{"compound": "fluorinated monoclinic HfO2(-111), with 18.3 F per nm²", "system": "surface Hf atom (bonded to 7 O and F; 5.5 Å below the adsorbate-free surface's top heavy atom) beside intact adsorbed NMe3, coverage 0.76 per nm²", "method": "r2SCAN on r2SCAN+rVV10 geometries", "remark": "the surface is metastable, as it has a lower form; a bond of the surface opens", "Bader charge of Hf (ground state) [e]": 2.67, "Bader charge of Hf (with the core hole, counting its charge) [e]": 2.82}